DFT-PBEsol gives chalcopyrite MgSiAs2 (I-42d) (+3.6% shear strain between [001] and [100]) (remark: doubtful) a ⟨ε_∞⟩ of 10.33 and a directionally averaged long-wavelength refractive index of 3.214.
DFT (LDA) predicts that RbKS (F-43m) has a calculated lowest direct band-gap energy E_dir of 2.189 eV.
MS-B86bl predicts that Bi2 Ga5 P1 Sb2 (No. 160) (remark: doubtful: it includes the strain energy of another functional's geometry) has a formation enthalpy of -0.1 eV/atom.
DFT-r2SCAN predicts that Pt5 Rh1 (No. 65) (-3% isotropic strain within the (010) plane) (remark: without LO-TO splitting) has a highest-frequency Γ mode without LO–TO splitting of 215 cm^-1.